Computed values

Crystal  Space group  System  Theory  Remark  Result
TaV3Ga4  Cm, no. 8  -  r2SCAN+rVV10+SOC  -  N(E) within ~0.4 eV of EF 0.510 states/eV per atom
Cd2PAt  I-42d, no. 122  -  MN15  -  V/N 32.9 Å3/atom
LaIrSb  P63/mmc, no. 194  -  DFT (PBEsol)  -  in-plane ρ0 × λ (⊥ c) 16.66 10⁻¹⁶ Ω m²; ρ0 × λ (∥ c) 8.429 10⁻¹⁶ Ω m²; Hill-averaged Poisson ratio 0.416
BaCoNiP2  I-4m2, no. 119  -  HSE06 hybrid DFT  -  shear sound speed (polycrystalline) 2.982 km/s; Debye temperature from elastic constants 374.6 K
GaAl4As2Sb3  I-4m2  -  TM  -  theoretical E_gap 0.97 eV
Cd5Hg2S6Se  Imm2, no. 44  -  HSE06 hybrid DFT  -  ΔHf -0.63 eV atom⁻¹
PbMnF6  R-3, no. 148  using the PbReF6 cell parameters  MACE-MPA-0 (machine-learned potential)  doubtful; without LO-TO splitting  maximum zone-center phonon frequency (no LO-TO splitting) 461 cm-1
BaPbF6 (barium hexafluoroplumbate(IV))  R-3, no. 148  -  HSE06 hybrid DFT  -  theoretical minimum direct energy gap 5.511 eV
AlNbO4 (aluminium niobate)  I41md, no. 109  under +1.5% shear between [001] and [100]  HSE06 hybrid DFT  -  theoretical minimum direct energy gap 3.762 eV; energy relative to the unstrained structure 0.893 meV per atom; τ 1.850 GPa
LaSc2Br3At6  Cm, no. 8  -  r2SCAN+D3(BJ)  -  crystal density 6.087 g/cm³; average distance from each atom to its closest neighbor 2.898 Å; a 7.320 Å; lattice parameter b 15.84 Å; length of lattice vector c 8.829 Å; β angle of the conventional unit cell 112.9 degrees
BaSrSn2N4  I-4, no. 82  -0.5% [110] uniaxial strain  DFT (PBEsol)  -  energy relative to the unstrained structure 0.039 meV per atom; tension-positive uniaxial stress -0.143 GPa
La2YTl3S3TeSe2  P1, no. 1  -  r2SCAN meta-GGA  doubtful  CBM effective mass 0.82 m0